With DFT (PBEsol), we obtain for ordered In₀.₅Ga₀.₅P [Cmmm] a highest Γ-point phonon frequency of the simulation cell of 374.7 cm^-1 and an enthalpy of mixing ΔH_mix from the P42/mnm end members GaP and InP of 15.00 meV/atom.